First-principles data

Cd4S3Te (space group Cm), -1.5% uniaxial strain along [100]
functional: LDA
calculated band gap: 0.30 eV